Simulation summary

Task: estimate the r²SCAN result for Cu<sub>2</sub>Si (No. 141).
Answer: per-atom electron population of the occupied Cu(3d) states 9.7, centre of gravity of the occupied Cu 3d states with respect to the Fermi energy -3.97 eV, per-atom electron population of the occupied Si(3p) states 3.2 and centre of gravity of the occupied Si 3p states with respect to the Fermi energy -4.96 eV

Q: What does r2SCAN+rVV10 shifted to the HSE06 gap give for Cu<sub>2</sub>HfSe<sub>3</sub> (No. 11)?
A: The zero-frequency electronic refractive index is 2.99, the high-frequency relative permittivity is 8.96, the real part of the complex refractive index at 589 nm is 3.18, the birefringence in the long-wavelength limit is 0.489, the birefringence (λ = 589 nm) is 0.800 and the lowest photon energy with direct absorption coefficient α<sub>dir</sub> ≥ 1 μm⁻¹ is 1.16 eV.

Q: What does r2SCAN+U give for Co<sub>3</sub>O<sub>5</sub>F (No. 31)?
A: The Co 3d PDOS at E<sub>F</sub> (states/eV/Co atom) is 0.22, the O 2p PDOS at E<sub>F</sub> (states/eV/O atom) is 0.22 and the F 2p PDOS at E<sub>F</sub> (states/eV/F atom) is 0.012.

Q: What does r²SCAN give for Ca2Ni4InSn3 (P-4m2)?
A: The V/N is 19.7 Å3/atom.

Task: estimate the r2SCAN with spin–orbit coupling result for potassium germanide (No. 142).
Answer: spin-splitting energy ΔE (VB) 0.00 meV, k-linear spin-splitting coefficient of the valence band 0.00 eV Å, spin splitting Δ<sub>CB</sub> 0.00 meV and spin-splitting strength α in the conduction band 0.00 eV Å

Q: What does r²SCAN give for NaEuP2O7 (P21/c)?
A: The avg. Bader charge (Na) is 0.90 e, the avg. Bader charge (Eu) is 2.25 e, the avg. Bader charge (P) is 3.87 e and the avg. Bader charge (O) is -1.56 e.

Q: What does r²SCAN give for BaSr<sub>3</sub>In<sub>4</sub> (No. 123)?
A: The width of the hyperbolic region is 0.00 eV and the interband ε<sub>2</sub> averaged over 800–2500 nm is 25.

Task: estimate the r²SCAN result for ScTaFe4 (F-43m).
Answer: average Bader volume per Sc atom 10.1 Å3, average Bader volume per Ta atom 17.4 Å3 and average Bader volume per Fe atom 14.0 Å3

Task: estimate the r²SCAN result for Mg<sub>6</sub>PtGa<sub>2</sub> (No. 189).
Answer: ε′(633 nm) -24 and imaginary part of the dielectric function at 633 nm 28

Q: What does r²SCAN give for MnPt<sub>5</sub>Ga (No. 123)?
A: The per-atom electron population of the occupied Ga(4p) states is 2.3 and the centre of gravity of the occupied Ga 4p states with respect to the Fermi energy is -3.85 eV.

Task: estimate the r2SCAN+U result for HoYCr<sub>2</sub>O<sub>8</sub> (No. 22).
Answer: net magnetic moment excluding 4f moments 2 μB per formula unit and μ₀M (excl. 4f moments) 0.15 T

Task: estimate the r²SCAN result for Mg<sub>4</sub>Pt<sub>2</sub>InAl (No. 187).
Answer: ω<sub>p</sub> 5.38 eV, root-mean-square Fermi velocity 8.37 ×10⁵ m/s, product of resistivity and mean free path 15.1 ×10⁻¹⁶ Ω m², ω<sub>p</sub>,min 3.54 eV, largest principal plasma frequency 6.09 eV and resistivity–mean free path product along the best axis 12.6 ×10⁻¹⁶ Ω m²

Q: What does HSE06 give for Na<sub>3</sub>LaCe<sub>2</sub>Se<sub>6</sub> (No. 12)?
A: The calculated smallest valence-to-conduction band separation at the same k-point is 3.09 eV.

Task: estimate the r²SCAN result for AgVAsO<sub>6</sub> (No. 15).
Answer: nearest-neighbour bond length d(As–O) 1.81 angstrom, nearest-neighbour bond length d(V–O) 1.81 angstrom and nearest-neighbour bond length d(Ag–O) 2.15 angstrom

Task: estimate the r²SCAN result for Ba2InGa (P4/mmm).
Answer: V/N 37.0 Å3/atom

Q: What does r²SCAN give for ZrTiB<sub>4</sub> (No. 71)?
A: The lightness in the CIE L*a*b* color space is 78, the color coordinate a* is -1, the CIELAB b* (+ yellow, − blue) is 5 and the C* (CIELAB color) is 6.

Q: What does r²SCAN give for La<sub>2</sub>RhIrB<sub>2</sub>N<sub>2</sub> (No. 115)?
A: The 400–700 nm absorption cross section per volume of a sphere in water in the small-particle limit is 13 μm²/μm³ and the 700–1350 nm absorption cross section per volume of a sphere in water in the small-particle limit is 6.6 μm²/μm³.

Task: estimate the r²SCAN result for V8N (P42/mnm).
Answer: nearest-neighbour bond length d(V–N) 1.93 angstrom and shortest V–V distance 2.49 angstrom

Q: What does HSE06 give for BaZnOTe (No. 186)?
A: The calculated bandgap is 2.81 eV.

Q: What does r²SCAN give for KCuO (No. 139)?
A: The electron effective mass in the ab plane is 0.48 m0 and the m<sub>e</sub>*[001] is 5.0 m0.

Task: estimate the r²SCAN result for Ag<sub>2</sub>Be<sub>2</sub>F<sub>7</sub> (No. 12).
Answer: silver electric field gradient (V<sub>zz</sub>) -9.03 ×10²¹ V/m², electric field gradient asymmetry η at the silver nucleus 0.44, beryllium electric field gradient (V<sub>zz</sub>) 0.158 ×10²¹ V/m², electric field gradient asymmetry η at the beryllium nucleus 0.76, magnitude of C<sub>Q</sub>(Be) 0.201 MHz and highest Be NQR frequency 0.110 MHz

Q: What does r²SCAN give for CsRbCaH<sub>4</sub> (No. 107)?
A: The electron effective mass in the ab plane is 0.53 m0.

Task: estimate the r²SCAN result for aluminum monoxycarbide (No. 122).
Answer: calculated smallest valence-to-conduction band separation at the same k-point 2.76 eV

Q: What does r2SCAN+U give for Ni<sub>2</sub>PdTiO<sub>6</sub> (No. 146)?
A: The in-plane (ab) hole effective mass is 4.4 m0 and the hole effective mass along the c axis is 12 m0.

Task: estimate the r²SCAN result for Mn<sub>2</sub>Pt<sub>5</sub>In (No. 55).
Answer: Mn 3d PDOS at E<sub>F</sub> (states/eV/Mn atom) 0.13, Pt 5d PDOS at E<sub>F</sub> (states/eV/Pt atom) 0.26, In 5s PDOS at E<sub>F</sub> (states/eV/In atom) 0.045 and In 5p PDOS at E<sub>F</sub> (states/eV/In atom) 0.22

Task: estimate the r2SCAN+U result for Tl<sub>2</sub>PuCl<sub>6</sub> (No. 12).
Answer: enthalpy of formation -1.70 eV/atom

Task: estimate the r²SCAN result for LaRhAgSn2 (P4/nmm).
Answer: width of the hyperbolic region 0.00 eV and interband ε<sub>2</sub> averaged over 800–2500 nm 27

Task: estimate the r²SCAN result for CaNi<sub>2</sub>Sn (No. 51).
Answer: average Bader volume per Ca atom 13.6 Å3, average Bader volume per Ni atom 14.8 Å3 and average Bader volume per Sn atom 29.5 Å3

Task: estimate the r2SCAN+rVV10 result for CsKGeSeS<sub>2</sub> (No. 12).
Answer: ΔE<sub>hull</sub> 0.0 meV per atom, cohesion energy 3.54 eV/atom and mass density 3.43 g/cc

Q: What does r2SCAN+U give for chiolite-type Na<sub>5</sub>Cr<sub>3</sub>F<sub>14</sub>?
A: The nearest-neighbour bond length d(Cr–F) is 1.89 angstrom and the nearest-neighbour bond length d(Na–F) is 2.22 angstrom.

Q: What does r²SCAN give for CsAg<sub>3</sub>F<sub>6</sub> (No. 1)?
A: The splitting between the top valence band and the next same-spin band is 0.24 eV.

Task: estimate the r²SCAN result for Mn<sub>5</sub>FeCo<sub>4</sub> (No. 123).
Answer: rigidity modulus 97.3 GPa, E 245 GPa, lateral contraction ratio ν 0.26, mass density 7.92 g/cc, hydrostatic bulk modulus 170 GPa and A^U 0.32